Simulation summary

| Compound | Symmetry | Case | Functional | Remark | Surface energy per unit area [J/m2] |
|---|---|---|---|---|---|
| (20-21) Pd2Sn3 surface | P63/mmc, #194 | - | r²SCAN | - | 0.83 |
| NaCrTiO4 | P21/m | (001) surface, another cut | r²SCAN | may be polar | 1.24 |
| TiTa6WP8 | Cmm2 | (023) surface | r²SCAN | - | 2.42 |
| Rh3Zn4 | R-3 | (14-50) surface | r²SCAN | - | 1.77 |
| SrLaGaO4 | Cmcm | (130) surface | r²SCAN | - | 1.16 |
| (100) Sc8Ag4Ga3Sn surface | P4/mmm, #123 | - | r²SCAN | - | 1.50 |
| (20-1) Pd5Sb3 surface | C2/c, #15 | - | r²SCAN | - | 0.64 |
| (100) Zn2AlPN4 surface | I-4, #82 | - | r²SCAN | - | 2.49 |